DFT results

| Formula | Symmetry | Theory | Lowest optical phonon at the zone centre (negative if imaginary) [cm⁻¹] |
|---|---|---|---|
| BaZnGa | P4/nmm | r2SCAN | 55.37 |